Ga4BSbAs4 (space group Imm2) | HSE06 hybrid DFT | theoretical smallest direct gap: 0.620 eV